HSE03 gives the (100) surface of Zn2Ga2Al3 [C2/m, #12] (22.8-Å-thick slab) a density of states N(E) averaged over approximately EF ± 0.2 eV of 0.331 states/eV per atom.

WC predicts that scandium on the aluminum site (6-fold site) in δ-Al3Ni2 (on 1 of 18 sublattice sites) has a density of states N(E) averaged over approximately EF ± 0.4 eV of 0.306 states/eV per atom.

HISS gives the (100) surface of SrTe3 [P-42_1m, #113] (7.8-Å-thick slab) an IP of 5.9 eV.

GGA-PBEsol gives Zn substituting for Al in CuAlCl4 [I-4] (1 in 5) a cell spin magnetic moment of 1 μ_B and a maximum site-projected spin moment of 0.169 μ_B.